First-principles data

| Formula | System | Functional | Remark | ΔE for removal of neutral F to infinity (all atoms frozen) [eV] |
|---|---|---|---|---|
| initially clean asymmetric-dimer Si(100)-p(2×2) with HF added to a coverage of 0.8 × 10¹⁴ cm⁻² | recoil ejection of F from the surface, outermost F atom with 1 F-Si bond to the surface, recoil along the outward surface normal, 1.18 nm² cell, 0 K | PBEsol on r2SCAN geometries | the same calculation in r2SCAN missed its lab check on differences between elements' cohesive energies | 6.15 |